orthorhombic Ca3InP3 (Pnma, No. 62), Cr_In center | r2SCAN with HSE06 band edges | luminescence band width at room temperature for capture of an electron by the defect with charge 0 0.34 eV
rhombohedral BaO3Ti (R3m, No. 160), Al_Ti center | r2SCAN with HSE06 band edges | luminescence band width at room temperature for capture of an electron by the defect with charge 0 0.64 eV
triclinic Au3O6Sc (P-1, No. 2), N_O center, site 2i at 0.32 0.65 0.67 | r2SCAN with HSE06 band edges | emission linewidth at room temperature for hole capture by the -1 charge state 0.50 eV
rutile O2Ti (P4_2/mnm, No. 136), Ti_i center | r2SCAN with HSE06 band edges (remark: further charges may be stable) | emission linewidth at room temperature for hole capture by the +3 charge state 0.52 eV
dolomite-type B2BaO6Ti (R-3, No. 148), Si_B center | r2SCAN with HSE06 band edges (remark: further charges may be stable; The perfect crystal gains by a distortion that a defect or a carrier set off in another calculation, so it is probably unstable at 0 K, and these numbers are for the undistorted form) | emission linewidth at room temperature for hole capture by the 0 charge state 0.74 eV
cubic S3SeZn4 (P-43m, No. 215), Vac_S center | r2SCAN with HSE06 band edges | luminescence band width at room temperature for capture of an electron by the defect with charge +1 0.59 eV
LN-type O3SnZn, Al_Sn center | r2SCAN with HSE06 band edges | luminescence band width at room temperature for capture of an electron by the defect with charge 0 0.63 eV
orthorhombic BaP10 (Cmc2_1, No. 36), C_P center, site 4a at 0 0.45 0.94 | r2SCAN with HSE06 band edges | luminescence band width at room temperature for capture of an electron by the defect with charge 0 0.35 eV
InAlO3 (P63/mmc), Mg on In's site | r2SCAN with HSE06 band edges (remark: further charges may be stable) | luminescence band width at room temperature for capture of an electron by the defect with charge 0 0.69 eV
orthorhombic InS3Sc (Cmc2_1, No. 36), Sn_In center | r2SCAN+rVV10 with HSE06 band edges | emission linewidth at room temperature for hole capture by the -1 charge state 0.47 eV
monoclinic BiO4Te (C2, No. 5), N_O center, site 4c at 0.1 0.3 0.36 | r2SCAN with HSE06 band edges | luminescence band width at room temperature for capture of an electron by the defect with charge 0 0.68 eV
Li3P7 (P212121), Se on P's site, site 4a at 0.03 0.93 0.23 | r2SCAN with HSE06 band edges | emission linewidth at room temperature for hole capture by the 0 charge state 0.49 eV
triclinic Al11NO15 (P1, No. 1), C_N center | r2SCAN with HSE06 band edges | emission linewidth at room temperature for hole capture by the -1 charge state 0.78 eV
triclinic La2O9W2, vanadium atom occupying a tungsten lattice site, site 2i at 0.34 0.35 0.8 | r2SCAN with HSE06 band edges | luminescence band width at room temperature for capture of an electron by the defect with charge 0 0.73 eV
rhombohedral Lu3O6Sc (R-3, No. 148), Sc_i center | r2SCAN with HSE06 band edges | emission linewidth at room temperature for hole capture by the +2 charge state 0.66 eV
Y$_3$ONS$_2$ (C2/m), manganese-on-yttrium substitution, 4i site at (0.39, 0, 0.06) | r2SCAN with HSE06 band edges | emission linewidth at room temperature for hole capture by the -1 charge state 0.55 eV